{"formula": "m-zirconia", "case": "Ti_Zr, charge -2, spin 1, about C1 symmetry, nucleus: Ti with 7 O at 2.15 to 2.35 Å, part of the defect and with the most spin", "xc": "PBEsol on HSE06 geometries", "remark": "transition-metal guests' couplings missed their lab check; much of the isotropic part may be the PAW potential's error; the orbital term is left out, and may be large", "isotropic HFCC of titanium-47 [MHz]": 26.3}
{"formula": "the reactant complex of the gas-phase reaction Si(CH3)2(N(CH3)2)2 + Si(OH)2(OSiH3)2 → Si(CH3)2(N(CH3)2)(OSi(OH)(OSiH3)2) + HN(CH3)2", "case": "singlet; second reactant: a molecular model of a geminal silanol; surface modeled: silica", "xc": "r²SCAN-D4//ωB97X-D3(BJ)", "remark": "not checked against measurements", "ΔH(298 K) relative to separated reactants [kJ mol⁻¹]": -56.0}
{"formula": "oxygen vacancy (V_O) close to the interface between amorphous HfO2 and amorphous In3GaZn2O8", "case": "0.4 Å into the amorphous HfO2 from interface 1, at a site bonded to 2 Hf + 1 In + 1 Zn, Fermi level at the VBM of amorphous In3GaZn2O8, against O2 molecules", "xc": "hybrid DFT (HSE06)", "remark": "one site in one model; not checked against measurements", "formation energy, charge state +1 [eV]": 2.19, "formation energy, charge state 0 [eV]": 3.86}
{"formula": "4H-silicon carbide", "sg": "P63mc", "case": "Cl_C-Vac_C pair, 4H polytype, charge +2, spin 1/2, on the quasi-cubic site of C and the quasi-cubic site of C, about C1 symmetry, nucleus: Si with 3 C at 1.87 to 1.91 Å and 1 Si at 2.62 Å, 3.2 Å from the atom with the most spin", "xc": "DD-PBE0 on HSE06 geometries", "∫(ρ↑ − ρ↓) dV over the atom's Voronoi cell [electrons]": 0.184}